Q: What does r2SCAN+rVV10 give for P-3m1 SrMg2As2(0001) on a R-3m Ba2NF(0001) substrate?
A: The W_sep is 1.02 J/m², the shortest interatomic distance across the interface is 1.89 Å and the interface dipole is 0.908 eV.

Q: What does r2SCAN+rVV10 give for R3m GeTe(11-20) on P2/c InTaO4(110)?
A: The W_sep is 0.731 J/m², the shortest interatomic distance across the interface is 1.86 Å and the interface dipole is 0.0769 eV.

Task: estimate the r2SCAN+rVV10 result for Pm-3m Na3OCl(110) on a P42/mnm SnO2(110) substrate, fit 2.
Answer: W_sep 0.659 J/m², shortest interatomic distance across the interface 2.25 Å and interface dipole -2.53 eV

Task: estimate the r2SCAN+rVV10 result for Pm-3m LaSn3(111) on R-3m KDyS2(0001) (remark: this method failed a lab check: work of separation).
Answer: W_sep 0.226 J/m²

Task: estimate the r2SCAN+rVV10 result for P63/mmc C(0001) on a Fm-3m LiI(100) substrate (remark: this method failed a lab check: work of separation).
Answer: W_sep 0.257 J/m²

Task: estimate the r2SCAN+rVV10 result for Pm-3m LaPd3(110) on an Im-3m Fe(110) substrate.
Answer: W_sep 4.00 J/m², shortest interatomic distance across the interface 2.51 Å and work function difference (LaPd3 minus Fe) -0.694 eV

Task: estimate the r2SCAN+rVV10 result for I41/amd Sn(110) on P6/mmm YSi2(10-10).
Answer: W_sep 1.40 J/m², shortest interatomic distance across the interface 2.73 Å and work function difference (Sn minus YSi2) -0.0492 eV

Q: What does r2SCAN+rVV10 give for I-42m Cu2CdSnS4(001) on a Cmcm La3TaO7(100) substrate?
A: The W_sep is 1.10 J/m², the shortest interatomic distance across the interface is 1.93 Å and the interface dipole is 3.27 eV.